Task: estimate the DFT (LDA) result for intermetallic Cr₃Co₃Ir₂ (space group P-6m2).
Answer: cell length a 5.067 Å and length of lattice vector c 4.012 Å

Q: What does DFT-PBEsol give for the intermetallic Fe₂CoNi(001) surface (space group Cmcm) (t_film = 4.0 Å)?
A: The workfunction is 4.91 eV.

Q: What does DFT-r2SCAN give for a substitutional Ta impurity at the W site (Ta_W) in WMoS₃Se (space group P3m1) (1 out of 4)?
A: The calculated largest energy gap near the Fermi level is 0.681 eV and the calculated E_gap (HOMO-LUMO) is 0.000 eV.

Task: estimate the DFT-PBE result for the (100) surface of TaNiSi2 (space group Pmn21) (8.2 Å film).
Answer: average nearest-neighbor distance 2.399 Å, slab thickness between the outermost nuclei 6.465 Å and closest atom–atom distance 2.303 Å